First-principles data

Calculations on rock-salt magnesium selenide with r2SCAN+D3(BJ) yield a mean electronic relative permittivity of 5.758, a long-wavelength refractive index (mean over directions) of 2.400 and a birefringence (extraordinary less ordinary index) of 0.000. When it is measured, the electronic permittivity is 5.95 (rock-salt) and the refractive index is 2.44 (rock salt, at 589 nm).
With r2SCAN, we obtain for NaO2Cl in Cmcm a mean electronic relative permittivity of 2.567 and a long-wavelength refractive index (mean over directions) of 1.602.
Calculations on orthorhombic ordered BaScAgS₂Te₀.₅Se₀.₅ in Amm2 with PBEsol (remark: doubtful) yield a mean electronic relative permittivity of 8.413 and a long-wavelength refractive index (mean over directions) of 2.901.
With PBEsol, we obtain for hexagonal CsIF₂ in P6₃/mmc a mean electronic relative permittivity of 2.417, a long-wavelength refractive index (mean over directions) of 1.555 and a birefringence (extraordinary less ordinary index) of 0.121.
Calculations on KTaO3 in Pm-3m with LDA yield a mean electronic relative permittivity of 5.524, a long-wavelength refractive index (mean over directions) of 2.350 and a birefringence (extraordinary less ordinary index) of 0.000. In the lab, it shows an electronic permittivity of 4.592 and a refractive index of 2.24 (cubic perovskite, at 633 nm, 298 K).
With r2SCAN, we obtain for orthorhombic RbO (rubidium oxide) in Cmce a mean electronic relative permittivity of 2.604 and a long-wavelength refractive index (mean over directions) of 1.614.
With EV93, we obtain for cubic CaPdF₆ (calcium palladium fluoride) in Fm-3m a mean electronic relative permittivity of 2.305, a long-wavelength refractive index (mean over directions) of 1.518 and a birefringence (extraordinary less ordinary index) of 0.000.
With SOGGA, we obtain for cubic CaIn₂O₄ (calcium indate) in Fd-3m a mean electronic relative permittivity of 4.048, a long-wavelength refractive index (mean over directions) of 2.012 and a birefringence (extraordinary less ordinary index) of 0.000.
With r2SCAN+D3(BJ), we obtain for monoclinic CsI₂ (cesium iodide) in C2/m (under biaxial strain of +2% in the (100) plane) a mean electronic relative permittivity of 3.903 and a long-wavelength refractive index (mean over directions) of 1.976.
With PBEsol, we obtain for orthorhombic Rb₂Se (rubidium selenide) in Fdd2 (lattice parameters set to Cs₂Se values) a mean electronic relative permittivity of 3.662, a long-wavelength refractive index (mean over directions) of 1.913 and a lowest optical phonon at the zone centre (negative if imaginary) of 13.89 cm⁻¹.
With PBEsol, we obtain for rhombohedral Al₂GaAs₃ (aluminum gallium arsenide) in R3 (remark: doubtful) a mean electronic relative permittivity of 10.61 and a long-wavelength refractive index (mean over directions) of 3.257.
Calculations on rhombohedral ordered Mg₀.₂Cd₀.₂Zn₀.₆Te in R3m with PBEsol (remark: doubtful) yield a mean electronic relative permittivity of 8.284, a mean lattice thermal conductivity at 300 K of 4.854 W/(m K), a lattice thermal conductivity across the c axis at 300 K of 5.670 W/(m K), a lattice thermal conductivity along the c axis at 300 K of 3.221 W/(m K), a mean lattice thermal conductivity at 300 K with a single isotope of each element of 4.975 W/(m K) and a long-wavelength refractive index (mean over directions) of 2.878.
With PBEsol, we obtain for CaCd2ZnSe4 in R3m (remark: doubtful) a mean electronic relative permittivity of 6.775 and a long-wavelength refractive index (mean over directions) of 2.603.
Calculations on monoclinic SrTaF₇ (strontium tantalum fluoride) in P2₁/m with r2SCAN yield a mean electronic relative permittivity of 2.392 and a long-wavelength refractive index (mean over directions) of 1.546.
With r2SCAN+D3(BJ), we obtain for LiC2HO2 in P-1 a mean electronic relative permittivity of 2.656 and a long-wavelength refractive index (mean over directions) of 1.630.
With PBEsol, we obtain for RbK3Na4S4 in I4mm a mean electronic relative permittivity of 3.618, a long-wavelength refractive index (mean over directions) of 1.902 and a birefringence (extraordinary less ordinary index) of 0.006.
Calculations on AlGaP2 in Pmn21 with PBEsol yield a mean electronic relative permittivity of 9.050 and a long-wavelength refractive index (mean over directions) of 3.008.
With LDA, we obtain for trigonal PtSrSeO₆ in P312 a mean electronic relative permittivity of 4.762, a long-wavelength refractive index (mean over directions) of 2.182 and a birefringence (extraordinary less ordinary index) of -0.517.
Calculations on monoclinic Ca₂Sn₃O₈ (calcium tin oxide) in C2/m (ε = +2% along [010], all other strain components zero) with r2SCAN+D3(BJ) yield a mean electronic relative permittivity of 3.463 and a long-wavelength refractive index (mean over directions) of 1.861.
With r2SCAN, we obtain for triclinic Ag₂SrGeS₃Se in P1 (remark: doubtful) a mean electronic relative permittivity of 6.340 and a long-wavelength refractive index (mean over directions) of 2.518.
Calculations on tetragonal B₂CSe in I-42d (at 5 GPa) with r2SCAN (remark: doubtful) yield a mean electronic relative permittivity of 8.211 and a long-wavelength refractive index (mean over directions) of 2.865.
Calculations on CaTa2O6 in C2/m with PBEsol yield a mean electronic relative permittivity of 4.004 and a long-wavelength refractive index (mean over directions) of 2.001.
Calculations on tetragonal AgCd₂InS₄ (silver cadmium indium sulfide) in I-42m (under biaxial strain of -3% in the (001) plane) with PBEsol (remark: doubtful) yield a mean electronic relative permittivity of 7.550 and a long-wavelength refractive index (mean over directions) of 2.748.
With r2SCAN, we obtain for CsYIn2I5Br in P1 a mean electronic relative permittivity of 3.974 and a long-wavelength refractive index (mean over directions) of 1.993.